Calculations on a Ga atom (bonded to 4 O; 3.83 Å from the defect) at an O vacancy with one H 2.9 Å away (charge -1; as H on metal; the missing O was bonded to 3 In; the metals nearest to the vacant site are In at 1.9 Å, In at 1.9 Å, In at 2.0 Å, Zn at 2.9 Å and Ga at 3.5 Å) in a-InGaZnO$_4$ (cooling rate 3 K/ps) with r²SCAN (remark: not checked against measurements; a learned potential made the glass; metals trap two of the electrons, and in HSE06 such forms are almost never as stable as charge +1; includes a lasting rearrangement of the glass; without the cell's charged background, about 0.2 eV higher per unit of positive charge; with the core hole its sign may differ) yield a ΔE$_B$(Ga 1s, initial state) with respect to the pristine-film Ga average of -0.17 eV and a Ga 1s BE shift (initial state only, same atom, defective minus pristine) of 0.02 eV. Calculations on a Ga atom (neighbours O at 1.87, 1.89 and 1.91 Å; H at 1.52 Å; nearest metal Zn at 2.87 Å; 1.52 Å from the defect) at interstitial H (charge -1; as H on metal; nearest metals Ga at 1.5 Å, Ga at 2.6 Å, Zn at 2.9 Å, Zn at 3.0 Å and Ga at 3.1 Å) in amorphous gallium-zinc oxide (1:2 Ga:Zn) with r²SCAN (remark: not checked against measurements; a learned potential made the glass; usually not the lowest form at this charge; includes a lasting rearrangement of the glass; without the cell's charged background, about 0.2 eV higher per unit of positive charge; with the core hole its sign may differ) yield a ΔE$_B$(Ga 1s, initial state) with respect to the pristine-film Ga average of -0.02 eV and a Ga 1s BE shift (initial state only, same atom, defective minus pristine) of -0.60 eV. With r²SCAN, we obtain for a Ga atom (bonded to 4 O; 3.67 Å from the defect) at an O vacancy holding one H (charge -1; as H on metal; the missing O was bonded to 1 In, 1 Ga and 1 Zn; nearest metals In at 1.9 Å, Ga at 2.0 Å, Zn at 2.4 Å, In at 2.5 Å and Ga at 3.0 Å) in In-Ga-Zn oxide (amorphous, 3:2:1 metal atomic ratio) (remark: not checked against measurements; a learned potential made the glass; it may ionize in a larger cell; metals trap two of the electrons, and in HSE06 such forms are almost never as stable as charge +1; includes a lasting rearrangement of the glass; without the cell's charged background, about 0.2 eV higher per unit of positive charge; with the core hole its sign may differ) a ΔE$_B$(Ga 1s, initial state) with respect to the pristine-film Ga average of -0.31 eV and a Ga 1s BE shift (initial state only, same atom, defective minus pristine) of 0.06 eV. With r²SCAN, we obtain for a Ga atom (bonded to 4 O; 2.47 Å from the defect) at an O vacancy holding one H (charge +1; as H on metal; the missing O was bonded to 2 In and 2 Ga; nearest metals Ga at 1.8 Å, Ga at 2.6 Å, In at 2.7 Å, Ga at 3.5 Å and Ga at 3.5 Å) in amorphous In-Ga oxide (In:Ga = 2:1) (remark: not checked against measurements; a learned potential made the glass; includes a lasting rearrangement of the glass; without the cell's charged background, about 0.2 eV higher per unit of positive charge; with the core hole its sign may differ) a ΔE$_B$(Ga 1s, initial state) with respect to the pristine-film Ga average of 0.43 eV and a Ga 1s BE shift (initial state only, same atom, defective minus pristine) of 0.14 eV. With r²SCAN, we obtain for a Ga atom (bonded to 4 O; 3.58 Å from the defect) at interstitial H (charge -1; as H on metal; nearest metals Ga at 1.7 Å, Zn at 2.2 Å, In at 2.2 Å, Zn at 2.8 Å and In at 3.1 Å) in In-Ga-Zn oxide (amorphous, 1:1:2 metal atomic ratio) (remark: not checked against measurements; a learned potential made the glass; usually not the lowest form at this charge; without the cell's charged background, about 0.2 eV higher per unit of positive charge; with the core hole its sign may differ) a ΔE$_B$(Ga 1s, initial state) with respect to the pristine-film Ga average of 0.10 eV and a Ga 1s BE shift (initial state only, same atom, defective minus pristine) of 0.01 eV. Calculations on a Ga atom (bonded to 5 O; 2.74 Å from the defect) at an O vacancy holding one H (charge +1; as H on metal; the missing O was bonded to 3 Ga; nearest metals Ga at 1.7 Å, Ga at 2.7 Å, Ga at 2.8 Å, Ga at 3.1 Å and Ga at 3.4 Å) in amorphous gallium-zinc oxide (5:1 Ga:Zn) with r²SCAN (remark: not checked against measurements; a learned potential made the glass; without the cell's charged background, about 0.2 eV higher per unit of positive charge; with the core hole its sign may differ) yield a ΔE$_B$(Ga 1s, initial state) with respect to the pristine-film Ga average of 0.42 eV and a Ga 1s BE shift (initial state only, same atom, defective minus pristine) of 0.10 eV. With r²SCAN, we obtain for a Ga atom (bonded to 4 O; 3.32 Å from the defect) at an O vacancy holding one H (charge -1; as H on metal; the missing O was bonded to 1 Ga and 3 Zn; nearest metals Zn at 1.5 Å, Ga at 1.7 Å, Zn at 2.0 Å, Zn at 2.3 Å and Ga at 3.4 Å) in In-Ga-Zn oxide (amorphous, 1:3:6 metal atomic ratio) (remark: not checked against measurements; a learned potential made the glass; metals trap two of the electrons, and in HSE06 such forms are almost never as stable as charge +1; without the cell's charged background, about 0.2 eV higher per unit of positive charge; with the core hole its sign may differ) a ΔE$_B$(Ga 1s, initial state) with respect to the pristine-film Ga average of -0.25 eV and a Ga 1s BE shift (initial state only, same atom, defective minus pristine) of -0.05 eV. With r²SCAN, we obtain for a Ga atom (bonded to 6 O; to 5 O without the defect; 3.27 Å from the defect) at an O vacancy holding one H (charge -1; as H on metal; the missing O was bonded to 3 Ga; nearest metals Ga at 1.9 Å, Ga at 2.1 Å, Ga at 2.2 Å, Ga at 3.2 Å and Ga at 3.3 Å) in amorphous indium-gallium oxide (1:5 In:Ga) (remark: not checked against measurements; a learned potential made the glass; metals trap two of the electrons, and in HSE06 such forms are almost never as stable as charge +1; without the cell's charged background, about 0.2 eV higher per unit of positive charge; with the core hole its sign may differ) a ΔE$_B$(Ga 1s, initial state) with respect to the pristine-film Ga average of -0.29 eV and a Ga 1s BE shift (initial state only, same atom, defective minus pristine) of -0.22 eV.